DFT results

CaIn2SnO6 (#146), ε_biax = +0.75% in the (10-10) plane
functional: HSE06
calculated electronic band gap: 3.29 eV

MgLa2 (#63), ε_biax = +1% in the (001) plane
functional: r2SCAN
calculated electronic band gap: 0.00 eV

HfPtSSe3 (#156), ε_biax = +1.5% in the (0001) plane
functional: SCAN
calculated electronic band gap: 0.53 eV

HgCd4S2Te3 (#160)
functional: HISS
calculated electronic band gap: 0.74 eV

SnZr3STe7 (P3m1), -3.6% biaxial strain in the (0001) plane
functional: HSE06
calculated electronic band gap: 0.00 eV

PtIrSi (#129)
functional: r2SCAN
calculated electronic band gap: 0.00 eV

MoNi2Ga (#123)
functional: HSE06
calculated electronic band gap: 0.00 eV

K4Na2AsBi (#187)
functional: r²SCAN0
calculated electronic band gap: 1.27 eV

zirconium germanate (#65), -1.5% uniaxial deformation along [100]
functional: DD-r²SCANH
calculated electronic band gap: 3.85 eV

BiY3Se6 (#6)
functional: HSE06+D3(BJ)
calculated electronic band gap: 2.10 eV

NaAlSnPbO6 (#146)
functional: SCAN
calculated electronic band gap: 1.28 eV

Ba2Cu (#12)
functional: HSEsol+SOC
calculated electronic band gap: 0.00 eV

Ga3AlN2P2 (#8), +0.75% uniaxial deformation along [010]
functional: r2SCAN
calculated electronic band gap: 0.56 eV

SrPtCu (#187), in the SrPtZn lattice
functional: HSE06
calculated electronic band gap: 0.00 eV

manganese metasilicate (#51)
functional: PBEsol+DMFT
remark: not the ground state
calculated electronic band gap: 3.65 eV

NaCuC2 (#123), +0.5% uniaxial deformation along [100]
functional: rev-vdW-DF2
calculated electronic band gap: 1.02 eV